Calculated properties

Within rev-vdW-DF2, BN* + * → B* + N* on Al-terminated RuAl(100), with * a surface site is found to have a d(B–N) at the transition state for the bond being cleaved of 2.31 angstrom, a magnitude of the TS imaginary frequency with the slab atoms held fixed of 245 cm-1, a q_ads(TS), net Bader charge of -3.05 e and a zero-point energy correction to the forward activation energy of -0.04 eV.
BN* + * → B* + N* on Al/Co-terminated CoAl(110), with * a surface site was studied in rev-vdW-DF2, where its d(B–N) at the transition state for the bond being cleaved equals 2.07 angstrom, its magnitude of the TS imaginary frequency with the slab atoms held fixed equals 327 cm-1, its q_ads(TS), net Bader charge equals -1.96 e and its zero-point energy correction to the forward activation energy equals -0.05 eV.
the reaction BN* → B* + N* on Ni-terminated δ-Ni2Si(100) (axes b < a < c) was studied in rev-vdW-DF2 (remark: the saddle has no imaginary mode on a rigid slab; the surface itself rearranges), where its d(B–N) at the transition state for the bond being cleaved equals 2.19 angstrom, its q_ads(TS), net Bader charge equals -1.41 e and its zero-point energy correction to the forward activation energy equals -0.04 eV.
BHN(C(CH3)(NCH(CH3)2))(CH(CH3)2)* → iPr-amd* + BH* on Co(0001) (iPr-amd: N,N'-diisopropylacetamidinate) was studied in rev-vdW-DF2, where its d(B–N) at the transition state for the bond being cleaved equals 2.11 angstrom, its magnitude of the TS imaginary frequency with the slab atoms held fixed equals 177 cm-1, its q_ads(TS), net Bader charge equals -0.44 e and its zero-point energy correction to the forward activation energy equals -0.05 eV.
Me-amd* + BH2* formation from BH2N(C(CH3)(NCH3))(CH3)* on a (10-15)-oriented Ru surface (Me-amd: N,N'-dimethylacetamidinate) was studied in rev-vdW-DF2, where its d(B–N) at the transition state for the bond being cleaved equals 2.21 angstrom, its magnitude of the TS imaginary frequency with the slab atoms held fixed equals 234 cm-1, its q_ads(TS), net Bader charge equals -0.48 e and its zero-point energy correction to the forward activation energy equals -0.04 eV.
Within rev-vdW-DF2, BN* + * → B* + N* on Si-terminated TaSi2(10-12), with * a surface site is found to have a d(B–N) at the transition state for the bond being cleaved of 2.05 angstrom, a magnitude of the TS imaginary frequency with the slab atoms held fixed of 277 cm-1, a q_ads(TS), net Bader charge of -2.81 e and a zero-point energy correction to the forward activation energy of -0.04 eV.
Within rev-vdW-DF2, BN* + * → B* + N* on Al/Ni-terminated NiAl(110), with * a surface site is found to have a d(B–N) at the transition state for the bond being cleaved of 2.21 angstrom, a magnitude of the TS imaginary frequency with the slab atoms held fixed of 123 cm-1, a q_ads(TS), net Bader charge of -2.46 e and a zero-point energy correction to the forward activation energy of -0.05 eV.
Within rev-vdW-DF2, B–N bond scission in BN* to give B* and N* on Al-terminated γ-TiAl(110) is found to have a d(B–N) at the transition state for the bond being cleaved of 2.28 angstrom, a magnitude of the TS imaginary frequency with the slab atoms held fixed of 357 cm-1, a q_ads(TS), net Bader charge of -3.55 e and a zero-point energy correction to the forward activation energy of -0.07 eV.